When a neutral Ca atom on Al's site in bare AlN(10-10) surface (1.23 nm² cell) is calculated with r2SCAN+rVV10 (remark: includes a rearrangement of the surface), the net Bader charge on the Ca atom in the outermost atomic layer is 1.53 e, the second-layer Ca Bader charge is 1.45 e, the Bader charge of Ca in the third atomic layer is 1.42 e and the Bader charge of Ca in layer 4 is 1.42 e.